With r2SCAN meta-GGA, we obtain for an O atom (bonded to 1 In, 1 Ga and 2 Zn at 1.84 to 2.23 Å) in low-density a-InGaZnO4 model with ρ = 5.53 g·cm⁻³ (melt-quench model no. 4, without defects) (remark: such values missed their lab check; a learned potential made the glass) a ¹⁷O C_Q of -3.13 MHz and a η (EFG) of 0.78.